Simulation summary

formula, system, theory, remark, log10 of the prefactor of the reaction from the adsorbed state in s⁻¹ (250 °C), log10 of the rate constant of the reaction from the adsorbed state in s⁻¹ (250 °C)
bare Ru(0001) surface, "reaction HfCp(NMe2)3 → C11H22HfN3* + H* (by C-H scission; HfCp(NMe2)3 = (cyclopentadienyl)tris(dimethylamido)hafnium) at a full inhibitor layer of butylphosphonic acid (bound by BuPO3H2 → PC4H10O3* + ½ H2; 5.7 per nm²), less one molecule per cell,, at a gas pressure of 10 Pa, in a 1.57 nm² simulation cell", transition-state theory on r2SCAN+rVV10, "not checked against measurements; from a constrained structure, not a true saddle; the reference layer relaxed to a lower form; with estimated vibrations", 8.4, -35.9